Calculated properties

Crystal  Symmetry  System  Theory  Remark  Vacuum work function [eV]
monoclinic ZrTe2  C2/m  (010)-oriented surface, 5.8 Å thin film  DFT-PBEsol  -  4.33
tetragonal LaRhNiGa2  P4/nmm  (100)-oriented surface, 8.5 Å thin film  HISS  -  3.83
In2Ga4Te3S3  -  Bi substituting for Te (next to 3 Ga) in a sheet, 1 in 9  PBEsol+D3  doubtful  5.41
rhombohedral NiCu3Al3  R3m  (11-20)-oriented surface, 4.0 Å thin film  DFT-r2SCAN  -  4.53
orthorhombic YNiIn2  Cmcm  (001)-oriented surface, 14.5 Å thin film  DFT-r2SCAN  -  4.14
CaLa2Ag6  P6/mmm  (10-10) surface, 7.1 Å film  r²SCAN+SOC  -  3.48
orthorhombic PtAu  Cmmm  (100)-oriented surface, 9.7 Å thin film  DFT-PBEsol  -  5.05
RuNi2Ga3  P4/mmm  (110) surface, 8.5 Å film  HISS+SOC  -  4.93